Calculated properties

hexagonal LaGa₂ (space group P6/mmm) by r²SCAN → DOS within ~0.2 eV of EF 0.461 states/eV per atom, ⟨vF⟩ 5.160 10⁵ m/s, direction-averaged Drude plasma frequency 3.847 eV, intraband plasma frequency ωp (E ∥ ab) 4.091 eV, intraband plasma frequency ωp (E ∥ c) 3.304 eV, orientation-averaged ρλ product 18.72 10⁻¹⁶ Ω m²
trigonal Au₂CuIn (space group P3m1) by LDA (remark: doubtful) → DOS within ~0.2 eV of EF 0.241 states/eV per atom